Calculated properties

r2SCAN meta-GGA run on Y3Mg3C (yttrium magnesium carbide) [No. 227] finished: ΔHf = -0.2 eV/atom
r2SCAN meta-GGA run on Ni12AlSi3 (nickel aluminum silicide) [No. 123] finished: ΔHf = -0.4 eV/atom
r²SCAN+rVV10 run on CsAlP2Se4S3 [C2] finished: ΔHf = -0.7 eV/atom
r2SCAN meta-GGA run on Li5Si2As4 [C2/m] finished: ΔHf = -0.5 eV/atom
r2SCAN meta-GGA run on Na2PdS8O26 [No. 14] finished: ΔHf = -1.3 eV/atom
r2SCAN meta-GGA run on SrGaTeO6 [No. 163] finished: ΔHf = -1.8 eV/atom
r2SCAN meta-GGA run on HfZrSnC (hafnium zirconium tin carbide) [No. 186] finished: ΔHf = -0.9 eV/atom
r2SCAN meta-GGA run on SrPd5As2 (strontium palladium arsenide) [No. 71] finished: ΔHf = -0.6 eV/atom
r²SCAN+rVV10 run on Cs5Ga3Se7 (cesium gallium selenide) [No. 12] finished: ΔHf = -1.2 eV/atom
r²SCAN+rVV10 run on Sn4Se3S [P2/c] finished: ΔHf = -0.4 eV/atom
r2SCAN meta-GGA run on Zr2IrAl3 [R-3m] finished: ΔHf = -0.8 eV/atom
r²SCAN+rVV10 run on C14H18Cl2N2Pt [P21/c] finished: ΔHf = -0.2 eV/atom
r2SCAN meta-GGA run on Ti-Co-Pd compound Ti2CoPd9 [No. 123] finished: ΔHf = -0.5 eV/atom
r2SCAN meta-GGA run on Co-Be compound CoBe3 [No. 139] finished: ΔHf = -0.2 eV/atom
r2SCAN meta-GGA run on Na2CuAsS4 [No. 82] finished: ΔHf = -0.7 eV/atom
r2SCAN meta-GGA run on TaV2B6 (tantalum vanadium boride) [No. 191] finished: ΔHf = -0.7 eV/atom